DFT results

When the (100) surface of InRh2Hf2 (space group #127) (11.3 Å thick film) is calculated with BLYP, the work function Φ is 3.07 eV.
When the (110) surface of RhIr2Fe (space group #25) (8.7 Å thick film) is calculated with HSE06 (remark: not the ground state; doubtful), the work function Φ is 5.15 eV.
When the (100) surface of VCo2NiSi5 (space group Imm2) (7.5 Å film) is calculated with v2-sregTM, the work function Φ is 4.80 eV.
We ran rVV10 on a free-standing 2D crystal of HfTe (space group #129) (3-layer) and found that its work function Φ is 3.58 eV.
When the (100) surface of Zr2Te (space group #12) (15.2 Å thick film) is calculated with r²SCAN, the work function Φ is 4.01 eV.
We ran HSE06 on the (11-20) surface of InNbS2 (space group #187) (9.8 Å thick film) and found that its work function Φ is 4.30 eV.
When the (010) surface of HfTa2C2 (space group Immm) (8.6 Å film) is calculated with vdW-DF3-opt1, the work function Φ is 4.01 eV.
When the (110) surface of HfTiNbSi6 (space group Imm2) (4.6 Å film) is calculated with GGA-PBEsol, the work function Φ is 4.07 eV.
When a (100) film of CaPtAl (about 7 Å thick, with Ga for the outermost Al) is calculated with SOGGA (remark: doubtful), the work function Φ is 3.94 eV.
We ran SOGGA on the (110) surface of FeCoNi4 (space group Pmm2) (6.0 Å film) and found that its work function Φ is 5.02 eV.
In experiments on In (I4/mmm), the work function is 4.02 eV. We ran WC on the (001) surface of In (space group #213) (6.0 Å thick film) and found that its work function Φ is 3.86 eV.
We ran HSE06 on a (110) thin film of Ga2IrSc (roughly 8 angstroms thick, using the ordered phase's crystallographic axes, outermost scandium atoms replaced by hafnium) and found that its work function Φ is 3.76 eV.